Calculated properties

formula  symmetry  functional  remark  formation energy [eV atom⁻¹]
trigonal V₄Mg₂CN  P3̄m1  HSE06  -  -0.46
orthorhombic AlGa₄In₂P₇  Imm2  AM05  doubtful: it includes the strain energy of another functional's geometry  -0.35
Li3Rh6Si2Ge  Immm  r²SCAN+rVV10  -  -0.80
rhombohedral ordered InP₀.₂₅Sb₀.₇₅  R3m  r²SCAN+SOC  -  -0.24
cubic ordered Zn₀.₇₅Cd₀.₂₅Se  P4̄3m  r2SCAN  -  -0.81
tetragonal CoLaBaSe₄  I4mm  mBEEF  -  -1.44
orthorhombic In₃SbP₂As₂  Amm2  HSE06  -  -0.07
orthorhombic AlGaNiRu  Pmmm  PET-OMat-S (machine-learned potential)  -  -0.54